With PBEsol, we obtain for LaNi2Si2 [I4/mmm] a calculated electronic band gap of 0.00 eV.

With PBE+D3(BJ), we obtain for the tantalum molybdenum sulfide Ta$_{4}$MoS$_{8}$ [P$\bar{3}$m1, trigonal] (+2.25% strain along the [0001] axis, no transverse cell relaxation) a density of states within about 0.4 eV of the Fermi energy of 0.487 states/eV per atom, a strain energy of 1.641 meV atom⁻¹ and a stress along the uniaxial loading direction (positive for tension) of 1.402 GPa.

With AM05, we obtain for Li2TaNbO6 [R3] a harmonic mean of the directional hole effective masses of 2.075 mₑ.

With PBEsol, we obtain for Al$_{5}$PAs$_{4}$ [I$\bar{4}$m2, tetragonal] a harmonic mean of the directional hole effective masses of 0.246 mₑ.

With HSE06, we obtain for a two-dimensional (2D) nanosheet of CrPSe$_{4}$ (under an in-plane biaxial strain of +1.5%) a calculated electronic band gap of 1.20 eV.

Calculations on Cd$_{3}$ZnS$_{2}$Se$_{2}$ [Pm, monoclinic] (under biaxial strain of +2.4% in the (001) plane) with Stillinger-Weber (force field) yield a strain energy of 11.49 meV atom⁻¹ and a mean in-plane stress (negative in compression) of 3.009 GPa.

With PBE, we obtain for the molybdenum tin sulfide MoSnS$_{4}$ [Cmmm, orthorhombic] (under 2 GPa pressure) a density of states within about 0.2 eV of the Fermi energy of 0.565 states/eV per atom.

With rev-vdW-DF2, we obtain for LiInO$_{2}$ (lithium indate) [P4/mmm, tetragonal] a wavenumber of the lowest-lying optical phonon at the Brillouin zone centre (negative if imaginary) of -401.0 cm-1.